[PBE+D3(BJ)] rhombohedral ordered W0.5Mo0.5SSe (#160), at 1 GPa: a = 3.209 Å, length of lattice vector c = 36.65 Å, ρ = 7.648 g/cm^3, avg. NN distance rNN = 2.445 Å, distance from selenium to the closest atom in its first coordination shell = 2.521 Å, d_max from Se to its first coordination shell = 2.527 Å
[DFT-PBEsol] HfZr2S6 (P-3m1), -1.5% biaxial strain in the (0001) plane: a = 4.616 Å, length of lattice vector c = 8.879 Å, ρ = 5.609 g/cm^3, avg. NN distance rNN = 2.542 Å, distance from zirconium to the closest atom in its first coordination shell = 2.547 Å, d_max from Zr to its first coordination shell = 2.700 Å